| crystal | space group | system | theory | remark | smallest-magnitude principal value of the ¹¹B hyperfine tensor [MHz] | principal ¹¹B hyperfine coupling constant with the second-largest absolute value [MHz] | boron-11 HFC principal value (largest in magnitude) [MHz] | core spin-polarisation contribution to the ¹¹B Fermi contact term [MHz] |
|---|---|---|---|---|---|---|---|---|
| BN | F-43m | vacancy of N next to interstitial H, charge +1, spin 1/2, about C3v symmetry, nucleus: B with 4 N at 1.55 to 1.59 Å, 4.3 Å from the atom with the most spin, mean of 3 alike | HSE06 | in a test radical the isotropic part was over 25% off the all-electron value | 5.95 | 6.08 | 8.89 | -0.58 |